ruthenium (Ru) (P63/mmc), Sc substituting for Ru at the I1 intrinsic stacking fault on (0001) by r2SCAN meta-GGA (remark: this method missed its lab check; the reference site may not be converged) → Δγ per 1% of sites (dilute random solution estimate) -17.7 mJ/m²
Cu (Fm-3m), Ta on Cu's site at the coherent twin boundary on (111) by r2SCAN meta-GGA (remark: this method missed its lab check) → Δγ per 1% of sites (dilute random solution estimate) 1.1 mJ/m²
Rh (Fm-3m), Pt on Rh's site at the coherent twin boundary on (111) by r2SCAN meta-GGA (remark: this method missed its lab check) → Δγ per 1% of sites (dilute random solution estimate) 2.2 mJ/m²
aluminum (Al) (Fm-3m), In_Al at the ISF on the (111) plane by r2SCAN (VASP) (remark: this method missed its lab check) → Δγ per 1% of sites (dilute random solution estimate) -1.8 mJ/m²
iridium (Ir) (Fm-3m), Ti_Ir at the ISF on the (111) plane by r2SCAN meta-GGA (remark: this method missed its lab check) → Δγ per 1% of sites (dilute random solution estimate) -26.1 mJ/m²
zirconium (Zr) (P63/mmc), Bi substituting for Zr at the I2 intrinsic stacking fault on (0001) by r2SCAN meta-GGA (remark: this method missed its lab check) → Δγ per 1% of sites (dilute random solution estimate) -27.0 mJ/m²
Ti (P63/mmc), S on Ti's site at the I2 stacking fault on (0001) by r2SCAN meta-GGA (remark: this method missed its lab check; the reference site may not be converged; a lower structure may be missing; this method probably overstates the magnetism) → Δγ per 1% of sites (dilute random solution estimate) -27.9 mJ/m²
gold (Au) (Fm-3m), Pt_Au at the ISF on the (111) plane by r2SCAN (VASP) (remark: this method missed its lab check) → Δγ per 1% of sites (dilute random solution estimate) 3.1 mJ/m²